First-principles data

We ran DFT-r2SCAN on a (210)-oriented MnTiSi2 surface in Pbam and found that its surface formation energy is 2.0 J/m^2.

We ran DFT-r2SCAN on a (110)-oriented Zn4TeSe2S surface in I-42m and found that its surface formation energy is 0.4 J/m^2.

When a (10-11)-oriented MgBaGeO4 surface in P63 is calculated with DFT-r2SCAN (remark: perhaps lowered by a distortion), the surface formation energy is 1.2 J/m^2.

When the (110) surface of Cs2SrI4 in Pbam is calculated with DFT-r2SCAN, the surface formation energy is 0.1 J/m^2.

We ran DFT-r2SCAN on the (10-12) surface of Co3Be2Al in P-3m1 (no spin) and found that its surface formation energy is 2.8 J/m^2.

When the (011) surface of CsRbCd2Cl6 in Pmn21 is calculated with r2SCAN+rVV10, the surface formation energy is 0.3 J/m^2.

When the (110) surface of Ga5Al6SbAs10 in Imm2 is calculated with DFT-r2SCAN, the surface formation energy is 0.9 J/m^2.

When a (110)-oriented Sn4In3Pt3 surface in Im-3m is calculated with DFT-r2SCAN, the surface formation energy is 0.6 J/m^2.

When a (110)-oriented InScMgS4 surface in P4122 is calculated with r2SCAN+rVV10 (remark: may be polar), the surface formation energy is 0.9 J/m^2.

When the (211) surface of SrLaAlTiO6 in F-43m is calculated with DFT-r2SCAN, the surface formation energy is 1.5 J/m^2.

We ran DFT-PBEsol on a (130)-oriented Ni4ScSi surface in Cmmm (treated as non-magnetic) and found that its surface formation energy is 2.3 J/m^2.

We ran DFT-r2SCAN on a (520)-oriented PdBaGe surface in P213 and found that its surface formation energy is 0.9 J/m^2.

When the (011) surface of PbSm2ZrO7 in Imma is calculated with DFT-r2SCAN (remark: may be polar), the surface formation energy is 1.0 J/m^2.

When a (0001)-oriented LiSiB6 surface in R-3m is calculated with DFT-r2SCAN, the surface formation energy is 2.3 J/m^2.

We ran r2SCAN+rVV10 on a (0001)-oriented In4HgAs4Se surface in R3m and found that its surface formation energy is 0.7 J/m^2.

When a (001)-oriented CuY2LiSe4 surface in P21/c is calculated with DFT-r2SCAN, the surface formation energy is 0.5 J/m^2.

We ran r2SCAN+rVV10 on a (112)-oriented Sn3Zn2CdN6 surface in I-4 (remark: may be polar) and found that its surface formation energy is 2.0 J/m^2.

When a (211)-oriented InMg3N surface in Pm-3m is calculated with DFT-r2SCAN, the surface formation energy is 1.1 J/m^2.

When a (210)-oriented Sr3BN3 surface in P4/mmm is calculated with r2SCAN+rVV10, the surface formation energy is 0.9 J/m^2.

When a (11-20)-oriented Al3Ni5Mn4 surface in P3m1 is calculated with DFT-r2SCAN, the surface formation energy is 1.8 J/m^2.

We ran DFT-r2SCAN on a (010)-oriented Rb2GeBr4 surface in P21/m (remark: may be polar) and found that its surface formation energy is 0.4 J/m^2.

When a (100)-oriented Ni2Mg3Ge surface in Fd-3m (treated as non-magnetic) is calculated with DFT-r2SCAN, the surface formation energy is 1.4 J/m^2.

We ran DFT-r2SCAN on a (110)-oriented GaLiSi2O6 clinopyroxene surface in C2/c and found that its surface formation energy is 0.9 J/m^2.

We ran DFT-r2SCAN on the (211) surface of Nb3Ir2SnO in Fd-3m and found that its surface formation energy is 1.9 J/m^2.

We ran r2SCAN+rVV10 on a (120)-oriented ordered Mg0.8Cd0.2S surface in I-4 and found that its surface formation energy is 0.7 J/m^2.

When a (11-23)-oriented Sr6P3N surface in R-3 is calculated with r2SCAN+rVV10, the surface formation energy is 0.7 J/m^2.

When the (110) surface of Cu24Al7Pb in Fm-3m is calculated with DFT-r2SCAN, the surface formation energy is 1.4 J/m^2.

We ran DFT-r2SCAN on the (01-1) surface of LaBN2 in P-1 and found that its surface formation energy is 1.2 J/m^2.

When a (110)-oriented Zn8Be8Ge15RuN32 surface in P-4 is calculated with DFT-r2SCAN, the surface formation energy is 1.9 J/m^2.

We ran DFT-r2SCAN on a (211)-oriented AlGaAc2O6 surface in Fm-3m and found that its surface formation energy is 1.5 J/m^2.

We ran r2SCAN+rVV10 on a (210)-oriented ordered AlSb0.75As0.25 surface in Pmn21 and found that its surface formation energy is 0.7 J/m^2.

When the (01-12) surface of CsNO3 in P31 is calculated with r2SCAN+rVV10, the surface formation energy is 0.3 J/m^2.